{"compound": "WMoNiAl", "space_group": "F-43m", "method": "HSE06", "longitudinal wave velocity of the polycrystalline aggregate [km s⁻¹]": 5.443, "shear sound speed (polycrystalline) [km s⁻¹]": 2.539, "elastic-constant Debye temperature TD [K]": 352.4}
{"compound": "PtSnSb", "space_group": "Pmn21, orthorhombic", "method": "PBEsol", "longitudinal wave velocity of the polycrystalline aggregate [km s⁻¹]": 3.794, "shear sound speed (polycrystalline) [km s⁻¹]": 1.818, "elastic-constant Debye temperature TD [K]": 213.6}
{"compound": "LaGaZn", "space_group": "C2/m, monoclinic", "method": "PBEsol", "longitudinal wave velocity of the polycrystalline aggregate [km s⁻¹]": 4.131, "shear sound speed (polycrystalline) [km s⁻¹]": 2.473, "elastic-constant Debye temperature TD [K]": 292.4}
{"compound": "Ni2PbO4", "space_group": "Fd-3m, cubic", "method": "SevenNet-l3i5 (machine-learned potential)", "longitudinal wave velocity of the polycrystalline aggregate [km s⁻¹]": 4.915, "shear sound speed (polycrystalline) [km s⁻¹]": 1.987, "elastic-constant Debye temperature TD [K]": 290.5}